Simulation summary

Q: What does PBEsol give for C substituting for B (CB) in cubic boron nitride (BN) (space group F-43m) (neutral charge state with 1 unpaired electron)?
A: The C-N bond length (3 nearest N atoms) is 1.46 angstrom, the C–N bond-stretching force constant (3 nearest N neighbours) is 17.1 eV/Å², the interatomic distance r(C–N) to the 4th closest N atom is 2.01 angstrom and the bond-stretching force constant k between C and its 4th closest N atom is 4.1 eV/Å².